compound & symmetry & system & method & remark & isotropic ¹⁷O HFCC [MHz] & electron–nuclear dipolar coupling constant T for ¹⁷O (A∥ = A_iso + 2T) [MHz] & quadrupolar coupling constant χ of oxygen-17 [MHz] & Voronoi spin population of the atom [electrons] \\
\hline
HfO2 & Pca21 & F on O's site next to Zr on Hf's site, charge 0, spin 1/2, on the O site with 3 Hf at a mean 2.10 Å, about C1 symmetry, nucleus: O with 3 Hf at 2.13 to 2.18 Å and 1 Zr at 2.19 Å, 2.19 Å from the atom with the most spin & DD-PBE0 on HSE06 geometries & the electron may be partly the host's own & -2.48 & -6.54 & 0.75 & 0.078 \\